Cd₂TeSSe₄ [C2/m] (2 + 2 superlattice) was studied in DFT (PBEsol), where its calculated band-gap energy equals 0.00 eV. AlGa [Amm2] (3 + 3 superlattice) was studied in SOGGA (remark: doubtful: it relaxed to a cell whose proportions differ from the given one's by over 8%), where its mean atomic volume equals 17.2 Å3/atom. ZrTe [P6̄m2] was studied in WC, where its average DOS within approximately ±0.4 eV of the Fermi level equals 0.261 states/eV per atom. Sc₃BiS₂ [Immm] was studied in MGGAC, where its average DOS within approximately ±0.4 eV of the Fermi level equals 0.506 states/eV per atom. Within LAK, In₄SeS [R3m] (1 + 1 superlattice) is found to have a calculated band-gap energy of 0.00 eV. Ag₂InGaO₄ [P2/m] (1 + 1 superlattice) was studied in r2SCAN+D4, where its mh* (harmonic average over directions) equals 0.738 m₀. Sn₂Bi₂Te₃Se₃ [Pm] (1 + 1 superlattice) was studied in hybrid DFT (HSE06), where its calculated band-gap energy equals 0.00 eV. Within AM05, Cs₂MoI₆ [P3̄m1] (remark: doubtful: it includes the strain energy of another functional's geometry) is found to have a formation enthalpy of -0.84 eV/atom. CaIrPtSiGe [Pmm2] (1 + 1 superlattice) was studied in DFT (r2SCAN), where its average DOS within approximately ±0.4 eV of the Fermi level equals 0.340 states/eV per atom. Within DFT (PBEsol), SrY₂Se₄ [P2/m] is found to have a mean atomic volume of 29.3 Å3/atom. Ca2La2Zn2Al [R3m] (4 + 4 superlattice) was studied in r2SCAN+SOC, where its average DOS within approximately ±0.4 eV of the Fermi level equals 0.821 states/eV per atom. Hf₂Zr₂C [P4/mmm] (1 + 1 superlattice) was studied in DFT (r2SCAN), where its mean atomic volume equals 19.4 Å3/atom. Within DFT (r2SCAN), Ti₂GaC [R3m] is found to have a crystal density of 5.402 g cm⁻³, a mean NN distance of 2.284 Å, an a-axis lattice constant of 3.059 Å, a c of 20.20 Å and a mean nearest-neighbour (NN) distance of titanium for a coordination number of 3 of 2.105 Å. Within PBEsol+DMFT, PtPdCo3 [Imm2] is found to have a largest long-lived d-shell local moment in the paramagnetic state of 1.300 μ_B, a highest instantaneous on-site magnetic moment of the d electrons of 1.790 μ_B and a mass enhancement factor of 2.912. Within TM, CrFeIr₂ [P2/m] (2 + 2 superlattice) (remark: doubtful) is found to have a calculated band-gap energy of 0.00 eV. TaRhCoCd [I4̄m2] was studied in DFT (PBEsol), where its a-axis lattice constant equals 4.130 Å, its c equals 6.882 Å, its crystal density equals 12.88 g cm⁻³, its mean NN distance equals 2.688 Å and its mean nearest-neighbour (NN) distance of rhodium for a coordination number of 12 equals 2.766 Å.